Computed values

CsCuI2 in P4/nmm
functional: r2SCAN+D4
lowest optical phonon at the zone centre (negative if imaginary): -47.06 cm⁻¹

ordered Mg0.8Zn0.2O in Immm, at 8 GPa
functional: DFT-LDA
computed smallest direct gap: 3.935 eV

ordered Ti0.5Zr0.5Mo2 in F-43m
functional: r2SCAN meta-GGA
density of states within about 0.2 eV of the Fermi level: 0.533 states/eV per atom

BaSrHf3S8 in Cm
functional: MACE-MPA-0 (machine-learned potential)
volume: 27 Å³ per atom

TiTeSe2S2 in P-1, on the lattice of HfTeSe2S2
functional: rev-vdW-DF2
computed band gap: 0.2 eV

Tl2PBi in I-42d
functional: PET-OMAD-S (machine-learned potential)
remark: without LO-TO splitting
highest zone-center phonon frequency: 266 cm⁻¹

Hf4AsPTe4 in C2/m
functional: rVV10
volume: 26 Å³ per atom

ZrVCu2Ge4 in P4mm
functional: r2SCAN meta-GGA
density of states within about 0.2 eV of the Fermi level: 0.243 states/eV per atom

MgZrPd2 in P4/mmm
functional: PBEsol+DMFT
largest lasting moment of a d shell in the paramagnet: 0.017 μB
largest instantaneous moment of a d shell: 0.637 μB
mass enhancement of the quasiparticles: 1.005

NbPt3 in P4/mmm
functional: BEEF-vdW
remark: without LO-TO splitting
highest zone-center phonon frequency: 218 cm⁻¹

NaMgSb in F-43m
functional: WC
remark: without LO-TO splitting
highest zone-center phonon frequency: 220 cm⁻¹

TaMoCo2 in Cmmm
functional: r2SCAN-L
volume: 13 Å³ per atom

Zn2Pb3S3Se2 in R-3m
functional: PET-MAD-S 1.6 (machine-learned potential)
lowest optical phonon at the zone centre (negative if imaginary): -26.37 cm⁻¹

CsSrIrH6 in F-43m
functional: GGA-PBEsol
formation energy: -0.5 eV per atom

Mg2Zn5STe6 in R3m
functional: PET-OMat-S (machine-learned potential)
formation energy: -0.6 eV per atom

MgY2ScAs in P4/mmm
functional: HSE06 hybrid DFT
lowest optical phonon at the zone centre (negative if imaginary): 72.64 cm⁻¹

WC-type molybdenum phosphide, +2% biaxial strain in the (11-20) plane, other dimensions held
functional: HSE06 hybrid DFT
density of states within about 0.2 eV of the Fermi level: 0.301 states/eV per atom
mean Fermi velocity: 7.622 10⁵ m/s
energy relative to the unstrained cell: 21.67 meV/atom
mean in-plane stress, positive in tension: 11.77 GPa

Ga2InAsSb2 in Imm2
functional: DFT-LDA
computed band gap: 0.0 eV

beryllium selenide in P-3m1
functional: r2SCAN+rVV10
volume: 19 Å³ per atom

PdIr2Si2 in P-3m1
functional: GGA-PBEsol
density of states within about 0.2 eV of the Fermi level: 0.551 states/eV per atom
elastic constant C11: 315.6 GPa
elastic constant C12: 214.1 GPa
elastic constant C13: 179.4 GPa
elastic constant C44: 17.91 GPa
Drude plasma energy (mean over directions): 5.012 eV

ZnAg3Zr4Bi4 in I4mm
functional: r2SCAN+SOC
volume: 24 Å³ per atom

NaBeP in P6_3/mmc
functional: DD-r2SCANH
computed smallest direct gap: 2.975 eV

ordered Ga0.5Al0.5N in P3m1, +2.4% biaxial strain in the (10-10) plane, other dimensions held
functional: LC-ωPBE
computed band gap: 9.1 eV

marcasite-type ruthenium dinitride, at 3 GPa
functional: GGA-PBEsol
computed band gap: 0.0 eV